Task: estimate the r2SCAN meta-GGA result for an O atom (bonded to 2 In and 1 Ga; 3.15 Å from the defect) at interstitial H (charge -1; as H on metal; nearest metals In at 1.7 Å, Zn at 2.8 Å, Ga at 3.6 Å and Ga at 3.8 Å) in amorphous InGaZnO4 of low density (4.75 g/cm³) (remark: not checked against measurements; a learned potential made the glass; usually not the lowest form at this charge; without the cell's charged background, about 0.2 eV higher per unit of positive charge; with the core hole its sign may differ).
Answer: initial-state O 1s binding-energy shift (relative to its element's mean in the defect-free film) -0.19 eV and initial-state O 1s binding-energy shift (relative to the same atom without the defect) -0.30 eV